With optB86b-vdW, we obtain for CsNdCuTe3 (R3m, #160) a volume of 35 Å³ per atom.
Calculations on the (112) surface of CaSn4Te5 (I4/m) with r²SCAN+rVV10 yield a surface energy of 0.4 J/m².
With r²SCAN, we obtain for Zr3Se4 (Cmmm) a width of the hyperbolic range of photon energy of 0.00 eV, a chroma C* of 28, a lightness L* of 66, a redness a* of 18, a yellowness b* of 21 and a least plasma energy over polarisations of 4.06 eV.
With G0W0 with spin-orbit coupling, we obtain for ZnGaON (R3m, #160) a theoretical band gap of 2.8 eV.
With HSE, we obtain for Sn27O52 (P2/m, #10) a theoretical band gap of 1.1 eV.
Calculations on ordered Cd0.8Zn0.2Te (R3m, #160) with HSE yield a theoretical least direct gap of 1.57 eV. Measurements on Cd0.8Zn0.2Te (alloy, F-43m) find an optical gap of 1.57 eV (300 K, transmission cut-on energy, optical transmission).
Calculations on HfP (P-6m2) with GGA-PBEsol yield a largest atomic moment of 0.12 μB, a magnetisation of 0.11 T and a size of the spin polarisation at Fermi level of 2 %.
With r²SCAN, we obtain for ScZr2N3F2 (Cmcm, #63) a shear modulus of 56 GPa and a Young's modulus of 147 GPa.
Calculations on LiMg4V3O12 (I-42d, #122) with HSE yield an energy of formation of -2.6 eV per atom.
With r²SCAN+rVV10, we obtain for Li4PbTe3(10-14) (R-3m, #166) an ionization potential of 4.8 eV.
Calculations on Hf2Ir4InSn (P4/mmm) with Meep, on r²SCAN yield a contrast of the mask's dense lines of 93.6 % and a mask's difference in best focus between two pitches of 7.3 nm.
Calculations on Al2Ta6O11 (P-3m1, #164) with r²SCAN yield a density of 9.86 g/cm³, an energy above competing phases of -9 meV/atom and a cohesive energy of 7.26 eV/atom.